We ran r²SCAN on Y5Sn13 (space group Immm) and found that its lightness in the CIE L*a*b* color space is 84, its color coordinate a* is 1, its color parameter b* is 2 and its C*$_{ab}$ is 2.
We ran r2SCAN+U on LiMnInF6 (space group P42nm) and found that its electric field gradient V$_{zz}$ at Li is -0.044 ×10²¹ V/m², its EFG asymmetry (Li) is 0.02, its unsigned quadrupole coupling constant (QCC) of Li is 0.042 MHz, its highest nuclear quadrupole resonance frequency of lithium is 0.021 MHz, its electric field gradient V$_{zz}$ at Mn is 2.49 ×10²¹ V/m² and its EFG asymmetry (Mn) is 0.08.
When Pt2InBi2 (space group P21/m) is calculated with r²SCAN, the Pt 5d PDOS at E$_{F}$ (states/eV/Pt atom) is 0.21, the In 5s PDOS at E$_{F}$ (states/eV/In atom) is 0.092, the In 5p PDOS at E$_{F}$ (states/eV/In atom) is 0.26, the Bi 6s PDOS at E$_{F}$ (states/eV/Bi atom) is 0.029 and the Bi 6p PDOS at E$_{F}$ (states/eV/Bi atom) is 0.44.
We ran r²SCAN on the Y-Ni-Pt-Al compound Y$_{2}$NiPtAl$_{4}$ (space group Amm2, no. 38) and found that its real part of the relative permittivity at 633 nm is -1.5 and its absorptive part ε$_{2}$ of the complex permittivity for 633 nm light is 21.
When ZrPd6Si4 (space group P-6m2) is calculated with r²SCAN, the D(E$_{F}$) is 0.47 per eV per atom.
When Ba$_{2}$Al$_{3}$Ge (barium aluminum germanide) (space group Pmm2, no. 25) is calculated with r²SCAN, the interband ε$_{2}$ at 3 eV is 14 and the interband ε$_{2}$ at 5 eV is 7.4.
When C$_{11}$H$_{14}$N$_{2}$O$_{5}$ (space group P2$_{1}$, no. 4) is calculated with r2SCAN+rVV10 shifted to the HSE06 gap, the refractive index extrapolated to infinite wavelength is 1.64, the ε$_{inf}$ is 2.70, the index of refraction n for 589 nm light is 1.67, the birefringence in the long-wavelength limit is 0.065, the refractive-index anisotropy at 589 nm is 0.074 and the V-number is 34.
We ran r2SCAN+rVV10 on C$_{14}$H$_{12}$CoN$_{4}$O$_{2}$ (space group C2/c, no. 15) and found that its V/N is 10.1 Å³/atom.